First-principles data

crystal	symmetry	system	theory	remark	result
ScAu8Ga2	P-1	-	DFT-HSE06	-	calculated bandgap energy 0.00 eV
Ba2CaNbO6 (010)	C2/m	8.9 Å thick film	DFT (LDA)	-	mean density of states in a window of roughly ±0.2 eV centred on EF 0.938 states/eV per atom
IrPS3Se	C2/m	nanosheet, 1-layer-thick film	HISS+SOC	-	VBM depth below vacuum 6.81 eV
FeSi2	Fm-3m	(110) surface, 3.8 Å film	r2SCAN+rVV10	-	mean density of states in a window of roughly ±0.2 eV centred on EF 0.423 states/eV per atom
VPd3Cu2	-	(101)-oriented film, ~13 Å slab cut parallel to {301} of the tetragonal parent structure, with Zn occupying the outermost Cu sites	DFT-r2SCAN	-	WF 4.31 eV
AlGaPbBr6	R3	-	optPBE-vdW	-	mean atomic volume 35.1 A^3/atom
Gd3SbO3	C2/m	-	DFT-PBEsol	not the ground state	mean density of states in a window of roughly ±0.4 eV centred on EF 1.838 states/eV per atom; spin polarization near EF -96.03 %; largest local magnetic moment (spin contribution) 6.818 Bohr magnetons
Ti2Sn2SSe7	P1	neutral vacant Se site (site 2 of 5), 36-atom supercell	rVV10	-	mean density of states in a window of roughly ±0.4 eV centred on EF 0.281 states/eV per atom
L12 MnPt3	Pm-3m	Al substituting for Mn, 1 in 8	DFT-r2SCAN	-	mean density of states in a window of roughly ±0.4 eV centred on EF 0.673 states/eV per atom; spin polarization near EF 12.01 %; net spin magnetization integrated over the cell 31.09 Bohr magnetons; largest local magnetic moment (spin contribution) 4.128 Bohr magnetons
3C-AlN	-	Hf dopant on an Al site, dopant: Hf, 6.25%	r2SCAN+D3(BJ)	doubtful	net spin magnetization integrated over the cell 0.219 Bohr magnetons; largest local magnetic moment (spin contribution) 0.013 Bohr magnetons
Nb2MoVS8	Pmm2	As dopant on a S site (next to 1 Mo and 2 Nb), dopant: As, 6.25%	r2SCAN+D3(BJ)	-	mean density of states in a window of roughly ±0.4 eV centred on EF 0.412 states/eV per atom; spin polarization near EF -16.01 %; net spin magnetization integrated over the cell 3.916 Bohr magnetons; largest local magnetic moment (spin contribution) 1.316 Bohr magnetons
LaLuSc2O6	Imm2	Cl dopant on an O site (site 3 of 3), 1 out of 18	DFT-r2SCAN	-	calculated largest Eg near the Fermi energy 4.353 eV; calculated HOMO-LUMO gap 0.000 eV
Sr2AlBiO6	P21/c	neutral Bi vacancy, 40-atom cell, from the pure elements	DFT-r2SCAN	doubtful: two programs disagree under PBEsol	formation energy 9.04 eV
Sn2Ge5Si9	P1	-	DFT-r2SCAN	-	cell parameter a 3.993 Å; b-axis length 8.935 Å; lattice constant c 10.56 Å
MgHfCu4	F-43m	-	DFT-HSE06	-	mean density of states in a window of roughly ±0.4 eV centred on EF 0.293 states/eV per atom
CaNb2Ru3	P4/mmm	Mn dopant on a Ru site (14-fold site), 1 out of 12	MS-B86bl	-	mean density of states in a window of roughly ±0.4 eV centred on EF 0.445 states/eV per atom